Crystal  Case  Functional  Remark  Segregation energy from the film's middle (negative if favorable) [eV per Sn]
β-Ga2O3(100) slab in vacuum (6 cation layers, bulk space group C2/m)  indexed on a 12.2 × 3.0 × 5.8 Å cell, 2×1 cell, bare, doped with 1 Sn for Ga and 1 N for O per 35 Å² cell, dopants in the outermost cation layer  one-shot HSE06 on r2SCAN+rVV10 orbitals and geometries  the same calculation in r2SCAN+rVV10 missed its lab check  0.169